rSCAN predicts that Al2SeS (P-6m2) (P-6m2 order with 0% unlike pairs) (remark: doubtful: it includes the strain energy of another functional's geometry) has an energy relative to the P-6m2 order with 33% unlike pairs of -0.014 meV/atom. PET-OMat-S (machine-learned potential) gives TaAsCl (P-6m2) (P-6m2 order with 0% unlike pairs) (remark: doubtful: it includes the strain energy of another functional's geometry) an energy relative to the P-6m2 order with 33% unlike pairs of -70.59 meV/atom. PBE+D3(BJ) predicts that In2SeS (P3m1) (P3m1 order with 33% unlike pairs) has an energy relative to the P-6m2 order with 33% unlike pairs of 0.005 meV/atom.